Computed values

Zr5Ge3 in #193, r2SCAN structure
functional: LAK
product of bulk resistivity and electron mean free path for current along a, with constant mean free path: 33.2 ×10⁻¹⁶ Ω m²
resistivity–mean free path product for transport along c, constant-λ approximation: 18.3 ×10⁻¹⁶ Ω m²
ρ×λ figure of merit (constant mean free path, from the isotropic average of the conductivity tensor): 26.1 ×10⁻¹⁶ Ω m²

clean CuO(111) surface, reaction Cu* + 2 Hacac(g) → Cu vacancy holding 2 H + Cu(acac)2(g) at a top Cu atom (originally bonded to 3 O), 1.39 nm² cell
functional: RPBE//r²SCAN+rVV10
remark: r2SCAN+rVV10 missed its lab check on which materials etch; another spin state is close in energy; its electronic state is in doubt; r2SCAN+rVV10 distorts this crystal's cell
overall reaction energy, normalised to the number of atoms removed: -0.49 eV

(0001) facet of LaF3, reaction La(OCH3)* + F* + Si(CH3)3(OCH3)(g) → La(OCH3)2* + SiF(CH3)3(g) at a top La atom (originally bonded to 9 F), 1.33 nm² cell
functional: ωB97M-V//r²SCAN+rVV10
remark: not checked against measurements
ΔE of ligand uptake: 0.00 eV

atomic F adsorbed on amorphous SiO2 with 4.1 Si-CH3 per nm², coverage 0.69 per nm²
functional: ωB97M-V//r²SCAN+rVV10
remark: not checked against measurements; one small patch, and a learned potential made the glass; at best metastable, as a reacted form is lower in r2SCAN+rVV10
adsorption energy E_ads (negative = exothermic): -1.18 eV
adsorption energy with respect to 1/2 F2(g): -0.36 eV

Al(CH3)3Cl(a) → Al(CH3)3(a) + Cl(a) on RhAl(110)-Al/Rh
functional: rev-vdW-DF2
remark: this method missed its lab check; a pose with a barely broken bond is lower
activation barrier relative to the adsorbed reactant: 0.15 eV

F-covered AlN(0001) (3 F per 4 topmost Al), surface Al atom (bonded to 3 N and F; 1.8 Å below the adsorbate-free surface's top heavy atom) beside reacted AlMe2Cl (split into C2H6Al (on Al and F) and Cl (on Al)), coverage 1.00 per nm²
functional: r²SCAN ΔSCF on r²SCAN+rVV10 geometries
remark: its lab check passed, but had no case like this; the slab has an unscreened polarization field; the slab's own field lowers the top's lines by roughly 0.55 eV against the substrate's; its calibration, in a metal, may not carry over; other products may be lower
Al 2p3/2 core ionization energy (relative to the vacuum level of the surface with no adsorbate, calibrated using one experimental peak): 80.94 eV

substitutional F at the O site in an amorphous SiO2 stack between TiN(001) electrodes with 1.7 extra O/nm², 2.0 Å from the electrode's outer plane at interface 1, at a site bonded to 2 Si + 1 Ti, 8.6×10¹³ per cm²
functional: DFT (r2SCAN)
remark: one site in one model; not checked against measurements
E_f(E_F,electrode) relative to molecular F2 and molecular O2: 0.76 eV

bare W(110), reaction CoCp2 → C10H9Co* + H* (by C-H scission; CoCp2 = bis(cyclopentadienyl)cobalt), 1.13 nm² cell, gas at 10 Pa
functional: transition-state theory on optB88-vdW//r²SCAN+rVV10
remark: r2SCAN+rVV10 missed its lab check on sticking probabilities
log10 of the reactive sticking probability at 250 °C: 0.0

In/Nb co-substituted Pca2₁ ZrO2 (In on 6.25% of cation sites, Nb on 6.25% of cation sites), stress-free, one quasi-random Zr28In2Nb2O64 cell, uniform polarization reversal with oxygen crossing the cation planes, through Pbcm
functional: r²SCAN+rVV10
mean anion displacement between the two polarization states, relative to the cations: 0.698 Å
average effective charge carried by an anion during switching: -2.02 e

surface reaction Al(C2H5)F_ads → AlF_ads + C2H5_ads at the Al/Ir-terminated (110) surface of IrAl
functional: rev-vdW-DF2
remark: this method missed its lab check
activation barrier relative to the adsorbed reactant: 0.78 eV

O vacancy near the interface of Hf0.5Zr0.5O2/SiO2 on the Si(001) substrate, 3.7 Å into the amorphous Hf0.5Zr0.5O2 from interface 3, the second interface of SiO2 with Hf0.5Zr0.5O2, at a site bonded to 2 Hf + 1 Zr
functional: DFT (r2SCAN)
remark: one site in one model; a metastable level in HSE06; not converged with the cell's size; the same calculation in HSE06 missed its lab check
defect level (+1/0) above E_V of silicon: 0.36 eV

unsupported 6-cation-layer HfO2 (110) slab cleaved from the tetragonal P42/nmc phase, indexed on a 3.6 × 3.6 × 5.2 Å cell, with 1 HCl taken up on each face per 26 Å² cell
functional: one-shot HSE06 on r²SCAN+rVV10 orbitals and geometries
remark: not checked against measurements; the film left that phase as it relaxed, and what it became depends on the search; sensitive to the arrangement of H; the k-mesh can miss a band edge
E_vac − E_VBM averaged over both surfaces: 8.41 eV
electron affinity referenced to the mean vacuum level of the two surfaces: 3.10 eV
computed E_gap (counting any surface states): 5.31 eV

the reaction Ru(acac)2(CO)2* → Ru(acac)(CO)2* + acac* on Ru(0001) precovered with 1.9 acac per nm², 1.59 nm² cell, acac: acetylacetonate
functional: r²SCAN+rVV10//rev-vdW-DF2
remark: the same calculation in rev-vdW-DF2 missed its lab check on clean surfaces' barriers; a lower path may have been missed; any barrier to entering the layer is left out; DFT didn't follow the whole path
TS energy vs. gas-phase reactant: -2.09 eV

gas-phase dissociative ionization e⁻ + InMe2(NHMe) → InMe(NHMe) + CH3⁺ + 2 e⁻
functional: PBE0-D3(BJ)//ωB97X-D3(BJ)
remark: not checked against measurements
0 K thermochemical threshold energy: 12.61 eV

[Zn(C7H6N2)(OH)(H2O)2]+ in water, tetrahedral, singlet, ligand bound by 1 ring N, protonated at ring N; ligand, in any protonation state: benzimidazole
functional: B3LYP-D4/C-PCM with no outer waters
bond length d(Zn–N) to the ligand's ring donor atom: 1.990 Å
Zn–O(hydroxide) bond distance: 1.888 Å
r_min(Zn–O_water): 2.084 Å
d_max(Zn–OH2): 2.089 Å

β-Ga2O3, Ag dopant on a Ga site, in its lowest form at each charge
functional: DFT (r2SCAN)
remark: the supercell may bias an open shell's anisotropy; not checked against measurements
minimum eigenvalue of the elastic dipole tensor P(q = +1), electron chemical potential at the VBM (positive for a defect that expands the host): 2.8 eV
middle eigenvalue of the elastic dipole tensor, charge state +1, E_F at the valence band maximum (positive for lattice expansion): 5.4 eV
largest principal elastic dipole component, q = +1, Fermi level referenced to and set at the VBM (positive sign for lattice dilation): 9.9 eV

Cl atom elimination from HfCl3(NSi2H6) upon gas-phase electron capture to leave the HfCl2(NSi2H6)⁻ anion
functional: PBE0-D3(BJ)//ωB97X-D3(BJ)
remark: not checked against measurements
0 K thermochemical threshold energy: 3.94 eV

Cl-Si(100) surface (2×1, 1 Cl on each dimer atom), etch step (*Si)2(*SiCl)SiCl + CF2(g) → (*Si)2SiCl-CF2-*SiCl (CF2 inserting into the Si-Si dimer bond), 1.18 nm² cell
functional: r²SCAN+rVV10
post-reaction outward dipole of the simulation cell minus that of the pre-reaction surface (any gas-phase product excluded): -0.09 e Å

Nb on Mo's site in free-standing monolayer 2H-MoTe2
functional: dielectric-dependent range-separated hybrid r²SCAN
remark: a charge is only barely stable
most stable charge state for E_F at midgap: -1 e
highest stable charge state: 1 e
lower end of the range of stable charges: -1 e

alpha-Al2O3, Au interstitial
functional: r²SCAN with HSE06 band edges
remark: a lower state may be missing; the carriers may be the host's own; a further charge may be stable
lowest stable net charge: -1 e

a 6-atom Bi cluster on monolayer h-BN, unreacted with the surface
functional: HSE06+D3(BJ)//r²SCAN+rVV10
remark: the same calculation in r2SCAN+rVV10 missed its lab check; the flat form may be barely stable, or a saddle
energy of the heaped or upright form less the flat-lying form: -2.14 eV

gaseous Al(dmap)Cl2, dmap: 1-dimethylamino-2-propoxide
functional: PBE0-D3(BJ)
μ: 6.64 D
HOMO eigenvalue: -7.70 eV
computed frontier orbital energy gap: 7.18 eV
vibrational zero-point energy: 467.2 kJ mol⁻¹
standard molar entropy at 298 K: 458 J/(mol K)

amorphous In-Ga-Zn-O (In:Ga:Zn = 1:1:4), Zn atom (bonded to 4 O; 3.61 Å from the defect) at interstitial H (charge -1; as H on metal; nearest metals Zn at 1.7 Å, In at 2.0 Å, Zn at 2.4 Å, Zn at 3.1 Å and Ga at 3.3 Å)
functional: DFT (r2SCAN)
remark: not checked against measurements; a learned potential made the glass; usually not the lowest form at this charge; without the cell's charged background, about 0.2 eV higher per unit of positive charge; with the core hole its sign may differ
initial-state Zn 1s core-level binding energy shift relative to the Zn average in the defect-free film: 0.29 eV
initial-state chemical shift of the Zn 1s XPS binding energy from the same atom's defect-free value: 0.03 eV

wurtzite AlN with Li on 4.17% of the cation sites and P on 4.17% of the cation sites, stress-free, one quasi-random Al44Li2P2N48 cell, single domain
functional: DFT (r2SCAN)
remark: not checked against measurements
piezoelectric constant e33: 1.46 C m⁻²
piezoelectric constant e31: -0.57 C m⁻²
piezoelectric constant e15: -0.29 C m⁻²
effective thin-film piezoelectric coefficient e31,f: -0.98 C m⁻²